First-principles data

[r²SCAN+rVV10] CuNi₂Cl₆ (#12): theoretical density = 3.67 g/cm^3, energy above the convex hull of competing phases = 20 meV/atom, cohesive energy = 3.42 eV/atom
[r²SCAN+rVV10] CsRbCr2Br6 (Pc): theoretical density = 4.30 g/cm^3, cohesive energy = 3.23 eV/atom
[DFT-r2SCAN] Sc₂Sb (#129): theoretical density = 5.04 g/cm^3, cohesive energy = 4.43 eV/atom, electronic density of states at the Fermi level N(EF) = 0.623 per eV per atom
[DFT-r2SCAN] barium cuprate (#63): theoretical density = 5.37 g/cm^3, energy above the convex hull of competing phases = 44 meV/atom, cohesive energy = 4.72 eV/atom
[r²SCAN+rVV10] NbNCl₂ (#11): theoretical density = 3.08 g/cm^3, energy above the convex hull of competing phases = 51 meV/atom, cohesive energy = 4.90 eV/atom
[r²SCAN+rVV10] AgScSe₂ (#56): theoretical density = 5.79 g/cm^3, energy above the convex hull of competing phases = 29 meV/atom, cohesive energy = 4.45 eV/atom [lab value: AgScSe2 (orthorhombic, AgErSe2 type, P212121): density 5.33 g/cm³ (X-ray density)]
[DFT-r2SCAN] ScMoTcRu (F-43m): theoretical density = 9.15 g/cm^3, energy above the convex hull of competing phases = 34 meV/atom, cohesive energy = 5.84 eV/atom, electronic density of states at the Fermi level N(EF) = 0.27 per eV per atom
[DFT-r2SCAN] Li₇Ag₂Bi₃ (#44): theoretical density = 6.40 g/cm^3, energy above the convex hull of competing phases = 23 meV/atom, cohesive energy = 2.44 eV/atom